Calculated properties

Sb2Se2Te [R-3m], sheet, 1 layer | PBE+D3(BJ) | E_vac − E_VBM: 5.42 eV
MgNiCr2O8 [C2/m] | PBE+U | calculated band gap: 1.90 eV
Ti₃Co₂Si₃ [Cmcm] | RPBE (remark: doubtful: it includes the strain energy of another functional's geometry) | formation energy: -0.73 eV per atom
(11-20)-oriented CoPd surface [P-6m2], d_slab = 6.6 Å | DFT (PBE) (remark: doubtful: it includes the strain energy of another functional's geometry) | γ_surf: 1.96 J m-2